Simulation summary

Calculations on [TaO(C₆H₅O₃)(OH)₃]- (solvent: water) (distorted octahedral, singlet, ligand bound by 1 carbonyl O and 1 phenolic O; ligand, in any protonation state: maltolate) with B3LYP-D4/C-PCM with no outer waters yield a Ta–phenolic O bond length of 2.104 Å, a Ta–O bond length to the ligand's carbonyl group of 2.358 Å, a Ta–oxo bond length of 1.788 Å, a shortest Ta–O(hydroxo) bond distance of 2.002 Å and a greatest tantalum–oxygen distance to coordinated OH⁻ of 2.010 Å.
With r2SCAN on r2SCAN+rVV10 geometries, we obtain for the adsorbed product of the step O-TiI3* + H2O → O-TiI2(OH)* + HI (earlier: TiI4 binds at O-H and loses I as HI) on hydroxylated anatase TiO2(001), with 4.7 terminal OH per nm² (coverage 0.78 per nm²) (remark: the real surface's full reconstruction is left out; the product may have lower forms) a vacuum-level shift upon adsorption (vs. the adsorbate-free surface) of 0.46 eV.
Calculations on an ordered monolayer of the sulfonic acid C4H10O3S (R-SO3H → RSO3* + H*, R = butyl, H* on a surface anion) on uncoated hexagonal La₂O₃ (0001) (2.99 molecules per nm², 2 per cell) with BEEF-vdW on rev-vdW-DF2 geometries (remark: this kind of calculation missed its lab check; such changes were mostly too negative; includes a rearrangement of the surface) yield a vacuum level shift ΔE_vac on coating, excluding band bending of -1.26 eV.
With r2SCAN ΔSCF on r2SCAN+rVV10 geometries, we obtain for a surface O atom (bonded to H and 2 Zr; donating an H bond to O; level with the adsorbate-free surface's top heavy atom) beside reacted tBuOH (split into C4H9O (on Zr) and H (on O)) on bare monoclinic ZrO2(-111) (coverage 0.75 per nm²) (remark: its lab check passed, but had no case like this; other products may be lower) an O 1s core ionization energy (relative to the vacuum level of the surface with no adsorbate, calibrated using one experimental peak) of 536.37 eV, an EB(O 1s) − EB(substrate O 1s) of 1.22 eV, a ΔBE_initial(O 1s) vs. substrate peak of 0.42 eV and an O 1s XPS shift due to final-state effects, measured from the substrate's own peak of 0.80 eV.
Calculations on F in an interstitial position complexed with a Ca-on-Ga substitution in gallium nitride (in its lowest form at each charge) with DD-r2SCAN (remark: not checked against measurements) yield a relaxation volume for q = -2, EF at the VBM of 19.0 Å3, a relaxation volume ΔV_rel of the -2 charge state, Fermi energy at the conduction band edge of 7.0 Å3, a change in formation energy per unit tensile biaxial strain in the (001) plane for charge state -2 with the Fermi level at the valence band maximum of -364 meV/%, a dE_f/dε for uniaxial stress ∥ [100] (ε > 0 in tension, q = -2, EF = E_VBM, min. over orientations) of -132 meV/% and a formation energy change per unit tensile strain under [100] uniaxial stress, highest value over orientations, q = -2, EF at the valence band maximum of -104 meV/%.
Calculations on the reaction Ru(EtCp)(dmpd)* → Ru(EtCp)* + dmpd* on Ru(10-15) precovered with 5.9 NH per nm² (1.69 nm² cell, dmpd: 2,4-dimethylpentadienyl) with harmonic transition-state theory on RPBE//rev-vdW-DF2 (remark: the layer rearranges into a higher form than its reference, and a lower one may exist; the search may have missed a lower arrangement of the layer; may be too fast, as any rise to the separated fragments isn't counted) yield a log10 γ (reaction probability per gas-phase collision with the surface, no blocking by the layer, 300 °C) of -17.1.
Calculations on interstitial O in amorphous In-Ga-Zn oxide (In:Ga:Zn = 1:3:2) (at a site where it rests at charge 0 as a peroxide ion, with O bonded to Ga at 1.88 Å, Zn at 2.05 Å, and O bonded to Zn at 2.13 Å, In at 2.21 Å, Fermi level at the conduction band minimum, against ½O2) with DFT (r2SCAN) (remark: a learned potential made the glass; not checked against measurements, and a related check on crystals missed; a single hole may be bound too weakly; one site in one model) yield a formation energy of the defect in the -1 charge state of 0.08 eV.
With PBEsol on rescaled r2SCAN geometries, we obtain for P bound to the Mo vacancy in Mo₃Al (space group No. 223) (P next to 11 Mo and 1 Al, one Al atom moved from its own site to a site of Mo) (remark: not checked against measurements) a binding energy Eb between the vacancy and the P interstitial (zero-point vibrations omitted, positive if binding is favourable) of 6.90 eV and a P–vacancy binding energy (relative to interstitial P, positive for attraction, with r2SCAN ZPE correction) of 6.93 eV.
With HSE06 on r2SCAN geometries, we obtain for an O atom (bonded to 3 Ga; 3.03 Å from the defect) at an O vacancy (charge 0; the missing O was bonded to 3 Ga; nearest metals Ga at 1.5 Å, Ga at 1.6 Å, Ga at 2.2 Å, Ga at 3.1 Å and Zn at 3.5 Å) in amorphous ternary oxide containing gallium and zinc in a mole ratio of 5 to 1 (remark: such values missed their lab check; a learned potential made the glass) a nuclear quadrupole coupling constant C_Q of ¹⁷O of 5.15 MHz.
Calculations on P-4m2 GaAlAs₂ with 6.8×10²⁰ Se atoms/cm³ occupying 3.12% of the As positions (ordered alloy, periodic array of neutral dopants, at the undoped r2SCAN lattice, no spin-orbit coupling) with TASK on r2SCAN geometries (remark: the same calculation in HSE06 missed its lab check) yield an optical effective mass m*_opt from rigidly filling the undoped host's conduction band with as many electrons of 0.337 m_e and an unscreened ħω_p (undoped host, rigid bands, same electron concentration) of 1.67 eV.
With PBEsol on HSE06 geometries, we obtain for Mn on Ti's site in tetragonal SrTiO3 (space group I4/mcm) (charge 0, spin 3/2, about C1 symmetry, nucleus: O with 1 Mn at 1.86 Å, 1 Ti at 2.07 Å and 4 Sr at 2.68 to 2.76 Å, 1.86 Å from the atom with the most spin, mean of 2 alike) (remark: some of the distortion may be the host's own; its structure isn't quite that of the measured centre) a ¹⁷O hyperfine coupling (Axx + Ayy + Azz)/3 of -0.08 MHz, a ¹⁷O dipolar hyperfine coupling T (A∥ = a_iso + 2T) of 3.81 MHz, a nuclear quadrupole coupling constant of ¹⁷O of -4.32 MHz and a local spin population from Voronoi analysis of 0.072 electrons.
With r2SCAN+rVV10, we obtain for W in an interstitial position in Ge₄Se₃S (space group No. 2) (an ordered alloy) a nearest-neighbor W-S distance (charge state -4) of 2.37 Å.